Computed values

V_O near the a-HfO2/a-In3GaZn2O8 interface, in the amorphous HfO2, 0.8 Å away from interface 1 by TASK (remark: one site in one model; one charge is only metastable; the defect moves or rebonds away from this site; a lower structure may be missing; the same calculation in HSE06 missed its lab check) → +2/0 CTL referenced to the VBM of amorphous In3GaZn2O8 3.50 eV
an In vacancy with added 2 H near the interface of amorphous Al2O3 on amorphous In3GaZn2O8, 2.3 Å into the amorphous In3GaZn2O8 from interface 1 by TASK (remark: one site in one model; the glass itself may hold the carrier; the same calculation in HSE06 missed its lab check) → +1/-1 CTL referenced to the VBM of amorphous In3GaZn2O8 0.53 eV